Calculated properties

BaNiSi (space group Cmce), (001) surface plane, 3.8 Å thick film by r2SCAN+rVV10 → ionisation energy 4.39 eV
NaLiBe2As2 (space group P-3m1), (11-20) surface plane, 9.5 Å thick film by PBEsol → ionisation energy 4.53 eV
KCl2 (space group C2/m), (001) surface plane, 8.8 Å thick film by LDA → ionisation energy 7.07 eV
calcium pyrovanadate (space group C2/m), (110) surface plane, 5.6 Å thick film by PBEsol → ionisation energy 6.83 eV
clinopyroxene CaZnGe2O6 (space group C2/c), (001) surface plane, 10.5 Å thick film by HSE06 → ionisation energy 7.30 eV
AcPtI, 2D slab by r2SCAN+rVV10 → ionisation energy 4.98 eV
HfO2 (space group Pmn21), (100) surface, 6.8 Å film by PBEsol → ionisation energy 5.76 eV
BaZnCl4 (space group Pbcn), (001) surface, 3.4 Å film by vdW-DF2 → ionisation energy 7.60 eV